First-principles data

GFN1-xTB (tight binding) run on InN (P-6m2), started as WC type finished: energy relative to the wurtzite structure = 391.1 meV/atom
LDA run on zinc-blende CdS (F-43m) (remark: doubtful: it includes the strain energy of another functional's geometry) finished: energy relative to the wurtzite structure = 0.55 meV/atom